- rhombohedral Ba2HF3 in R3m, No. 160: DFT (PBEsol) mean electron mass 1.59 m_e